{"compound": "bismuth impurity at the CSL Σ3 (112)[11̄0] symmetric tilt boundary in face-centred cubic copper", "system": "one segregated atom for every 0.63 nm² of boundary", "method": "DFT-PBEsol", "remark": "only its sign in r2SCAN was checked against measurements", "Rice-Wang change in work of separation per solute atom, solute at its most stable site on either fracture surface (negative if embrittling) [eV]": -2.30}
{"compound": "gaseous InCl2(NHtBu)", "system": "name: (tert-butylamido)dichloroindium", "method": "PBE0-D3(BJ)//ωB97X-D3(BJ)", "remark": "not checked against measurements", "vertical ionization energy [eV]": 8.84, "vertical electron affinity EA_v [eV]": 0.47, "AEA [eV]": 1.75, "VDE of the anion [eV]": 2.94}
{"compound": "reaction MoHCp(CO)3* → MoCp(CO)3* + H* on Mo(110)", "method": "harmonic transition-state theory on rev-vdW-DF2", "remark": "this method missed its lab check on barriers; it probably has a faster way to split", "200 °C forward rate constant, log10(k/s⁻¹)": 13.0, "300 °C forward rate constant, log10(k/s⁻¹)": 13.1, "400 °C forward rate constant, log10(k/s⁻¹)": 13.1, "log10 kb (s⁻¹ per site, unit coverages) at 300 °C": 3.7, "log10 of the reaction probability per incident gas molecule at 300 °C": 0.0}
{"compound": "removal of OH from gaseous TiO(OH) to leave TiO", "method": "PBE0-D3(BJ)//ωB97X-D3(BJ)", "remark": "not checked against measurements", "dissociation energy at 0 K [eV]": 4.45}
{"compound": "cubic indium monoarsenide", "space_group": "F4̄3m", "system": "yttrium incorporated on the indium sublattice (Y(In)), charge state 0, defect concentration 1×10²⁰ cm⁻³, T = 300 K, within the RTA", "method": "HSE06 (partly with r2SCAN force constants) + T-matrix and Boltzmann transport", "remark": "the same calculation in r2SCAN missed its lab check", "phonon frequency at 50% cumulative lattice thermal conductivity [THz]": 0.98, "phonon mean free path at 50% cumulative thermal conductivity [nm]": 300}
{"compound": "non-crystalline Al₂O₃ with 7.2 surface OH groups per square nanometer", "system": "reaction Si(nPr)Cl3 → SiC3H7Cl2* + Cl* (Si(nPr)Cl3 = trichloro(propyl)silane), A = 1.11 nm² per cell", "method": "HSE06-D3(BJ)//r2SCAN+rVV10", "remark": "r2SCAN+rVV10 missed its lab check on barriers; one patch of a glass that a learned potential made; the slab has a lower form", "apparent barrier (transition state vs. separated reactants) [eV]": -0.50}
{"compound": "anatase TiO2 with 2 P for Ti and 2 N for O in 8 formula units", "system": "lowest arrangement found, stress-free, space group P21, the ideal anatase cell's axes a ≤ b, single domain at 0 K and fixed strain", "method": "DFT (LDA)", "remark": "the same calculation in r2SCAN+rVV10 missed its lab check", "directionally averaged static relative permittivity εr": 22.4, "zero-frequency relative permittivity along a": 26.0, "static κ along the b axis": 26.0, "static εr along c": 15.2}
{"compound": "4H-SiC", "space_group": "P63mc", "system": "N on C's site next to interstitial O, in its lowest form at each charge", "method": "DFT (r2SCAN)", "remark": "its two charges lie on unlike sites or axes; not checked against measurements", "(−1/+1) CTL above the VBM [eV]": 1.41, "pressure coefficient of ε(+1/-1) − EV [meV/GPa]": 1, "d(EC − ET)/dp, +1/-1 level [meV/GPa]": 1}
{"compound": "amorphous InGaZnO4", "system": "O atom (bonded to 2 Ga and 2 Zn; 3.90 Å from the defect) at an O vacancy holding one H (charge -1; as H on metal; the missing O was bonded to 2 Ga and 1 Zn; nearest metals Zn at 1.6 Å, Ga at 1.8 Å, Ga at 1.9 Å, Zn at 3.2 Å and In at 3.3 Å)", "method": "DFT (r2SCAN)", "remark": "such values missed their lab check; a learned potential made the glass; it may ionize in a larger cell; metals trap two of the electrons, and in HSE06 such forms are almost never as stable as charge +1", "nuclear quadrupole coupling constant C_Q of ¹⁷O [MHz]": -1.57, "quadrupolar asymmetry": 0.63}
{"compound": "hydroxylated m-HfO₂(1̄11) with terminal and bridging OH coverages of 2.3 and 2.3 nm⁻²", "system": "F atom (bonded to B, and to Hf of the surface; one of 2 alike) of intact adsorbed BF3, at a coverage of 0.76/nm²", "method": "r2SCAN+rVV10", "r(F-B) [Å]": 1.45, "adsorbate–substrate bond distance d(F–Hf) [Å]": 2.30, "vertical distance above the highest heavy atom of the adsorbate-free surface [Å]": 0.4}
{"compound": "bare Ru(0001) slab", "system": "reaction HfCp(NMe2)3 → C11H22HfN3* + H* (by C-H scission; HfCp(NMe2)3 = (cyclopentadienyl)tris(dimethylamido)hafnium) at a full inhibitor layer of trimethoxy(propyl)silane (bound by Si(nPr)(OMe)3 → SiC6H15O3* + ½ H2; 1.9 per nm²), A = 1.57 nm² per cell", "method": "r2SCAN+rVV10", "remark": "an unconfirmed saddle; the inhibitors move aside, over an unknown barrier", "C–H distance between the reacting atoms in the transition state [Å]": 1.66, "H–Ru distance between the reacting atoms in the transition state [Å]": 1.66, "C–Ru distance between the reacting atoms in the transition state [Å]": 2.41}
{"compound": "gaseous B2Cl4⁻", "system": "doublet, anion of: diboron tetrachloride", "method": "ωB97X-D3(BJ)", "zero point energy (ZPE) [eV]": 0.342, "lowest harmonic vibrational frequency [cm⁻¹]": 62, "highest harmonic frequency ω_max [cm⁻¹]": 1260}